DFT results

O at the fcc Ir Σ5 (210)[001] symmetric tilt GB, one solute per 0.83 nm² of boundary area by RPBE (remark: the same calculation in r2SCAN missed its lab check) -> segregation energy at the most stable site, relative to a substitutional site in bulk Ir (negative = favorable segregation) -1.24 eV